Task: estimate the CHGNet 0.3.0 (machine-learned potential) result for V<sub>2</sub>ZrHfO<sub>8</sub> (C222) (remark: without LO-TO splitting).
Answer: highest phonon wavenumber at q = 0 (without LO–TO splitting) 772 cm^-1

Task: estimate the PBE result for ordered ZrS<sub>1.75</sub>Se<sub>0.25</sub> (R3m).
Answer: formation enthalpy -1.52 eV/atom

Q: What does optB86b-vdW give for WS<sub>2</sub> (P6<sub>3</sub>/mmc) (under biaxial strain of +1.2% in the (0001) plane)?
A: The wavenumber of the lowest-lying optical phonon at the Brillouin zone centre (negative if imaginary) is 25.47 cm^-1.

Task: estimate the B3LYP result for hexagonal WSi2 (P6222) (+2.25% biaxial strain in the (10-10) plane, other dimensions held).
Answer: calculated direct band gap 1.449 eV

Q: What does PBE give for NbO<sub>2</sub> (I4<sub>1</sub>/amd) (at 3 gigapascals)?
A: The electronic DOS in a window of about ±0.2 eV centered on the Fermi energy is 0.252 states/eV per atom.

Task: estimate the PBEsol result for ordered Mg<sub>0.75</sub>Zn<sub>0.25</sub>O (R-3m).
Answer: cell volume per atom 9.5 Å^3/atom

Task: estimate the PBE result for an atomically thin sheet of ReMoS<sub>4</sub> (+1.6% equibiaxial in-plane strain).
Answer: average distance from each atom to its closest neighbor 2.396 Å, out-of-plane distance between the outermost atoms 3.183 Å, shortest Re nearest-neighbour distance 2.381 Å and largest Re–ligand distance in the first coordination shell 2.414 Å

Task: estimate the r²SCAN result for zincblende CdTe (under biaxial strain of +3% in the (111) plane).
Answer: E<sub>strained</sub> − E<sub>unstrained</sub> 13.06 meV per atom and avg. in-plane stress (+ = tension) 2.022 GPa

Q: What does LDA give for ordered HgS<sub>0.5</sub>Se<sub>0.5</sub> (P3m1) (under biaxial strain of -2.4% in the (0001) plane)?
A: The E<sub>strained</sub> − E<sub>unstrained</sub> is 7.242 meV per atom and the avg. in-plane stress (+ = tension) is -1.765 GPa.

Task: estimate the PBEsol result for ordered HgS<sub>0.75</sub>Te<sub>0.25</sub> (P-4m2) (Pmm2 site ordering).
Answer: cell volume per atom 27.6 Å^3/atom

Q: What does PBEsol give for Cu3PAs (P-6m2) (remark: without LO-TO splitting)?
A: The highest phonon wavenumber at q = 0 (without LO–TO splitting) is 410 cm^-1.

Q: What does r2SCAN+D3(BJ) give for orthorhombic SiSe2 (Ibam) (+0.75% biaxial strain in the (001) plane)?
A: The calculated band gap is 2.10 eV.
In the lab, unstrained SiSe2 (phase not stated) shows a band gap of 2.4 eV.